At the a learned potential (on structures that it relaxed and DFT didn't) level, Mg7Ni4V4O17 (space group P-1) (ion: Cu, by: interstitial, directions: 1) shows a migration barrier for interstitial Cu along the easiest path, by a learned potential of 3.31 eV.

At the a learned potential (on structures that it relaxed and DFT didn't) level, MgV2O4(OH)2 (space group Pnma, No. 62) (ion: Cu, by: interstitial, directions: 1) shows a migration barrier for interstitial Cu along the easiest path, by a learned potential of 0.57 eV.

According to a learned potential (on structures that it relaxed and DFT didn't), K6Ta5V5O28 (space group Cm, No. 8) (ion: Cu, by: interstitial, directions: 1) has a migration barrier for interstitial Cu along the easiest path, by a learned potential of 1.79 eV.

According to a learned potential (on structures that it relaxed and DFT didn't), MgNiMn3O8 (space group R-3m, No. 166) (ion: Cu, by: interstitial, directions: 1) has a migration barrier for interstitial Cu along the easiest path, by a learned potential of 1.53 eV.

According to a learned potential (on structures that it relaxed and DFT didn't), Y7Ta9O33 (space group Cm, No. 8) (ion: Cu, by: interstitial, directions: 1) has a migration barrier for interstitial Cu along the easiest path, by a learned potential of 2.49 eV.

At the a learned potential (on structures that it relaxed and DFT didn't) level, Zn2Ge3O8 (space group P4_332, No. 212) (ion: Cu, by: interstitial, directions: 1) shows a migration barrier for interstitial Cu along the easiest path, by a learned potential of 2.56 eV.

According to a learned potential (on structures that it relaxed and DFT didn't), Gd12Al16Si3O48 (space group R3, No. 146) (ion: Cu, by: interstitial, directions: 1) has a migration barrier for interstitial Cu along the easiest path, by a learned potential of 4.44 eV.

At the a learned potential (on structures that it relaxed and DFT didn't) level, Sn7Nb12O44 (space group P-1, No. 2) (ion: Cu, by: interstitial, directions: 1) shows a migration barrier for interstitial Cu along the easiest path, by a learned potential of 1.96 eV.

According to a learned potential (on structures that it relaxed and DFT didn't), LiLa2TaO6 (space group P21/c) (ion: Cu, by: interstitial, directions: 1) has a migration barrier for interstitial Cu along the easiest path, by a learned potential of 1.33 eV.

At the a learned potential (on structures that it relaxed and DFT didn't) level, FeIn2GaO6 (space group R3, No. 146) (ion: Cu, by: interstitial, directions: 1) shows a migration barrier for interstitial Cu along the easiest path, by a learned potential of 1.54 eV.

According to a learned potential (on structures that it relaxed and DFT didn't), NiFeCrSnO6 (space group R3) (ion: Cu, by: interstitial, directions: 1) has a migration barrier for interstitial Cu along the easiest path, by a learned potential of 1.84 eV.

According to a learned potential (on structures that it relaxed and DFT didn't), c-Zr3N4 (ion: Cu, by: interstitial, directions: 1) has a migration barrier for interstitial Cu along the easiest path, by a learned potential of 1.68 eV.

At the a learned potential (on structures that it relaxed and DFT didn't) level, Co2O3 (space group R-3c, No. 167) (ion: Cu, by: interstitial, directions: 1) shows a migration barrier for interstitial Cu along the easiest path, by a learned potential of 3.03 eV.

At the a learned potential (on structures that it relaxed and DFT didn't) level, pyrochlore Lu2V2O7 (space group Fd-3m, No. 227) (ion: Cu, by: interstitial, directions: 1) shows a migration barrier for interstitial Cu along the easiest path, by a learned potential of 1.50 eV.

According to a learned potential (on structures that it relaxed and DFT didn't), Gd8V7O24 (space group P-1) (ion: Cu, by: interstitial, directions: 1) has a migration barrier for interstitial Cu along the easiest path, by a learned potential of 3.90 eV.

According to a learned potential (on structures that it relaxed and DFT didn't), Al3VO6 (space group P2, No. 3) (ion: Cu, by: interstitial, directions: 1) has a migration barrier for interstitial Cu along the easiest path, by a learned potential of 1.67 eV.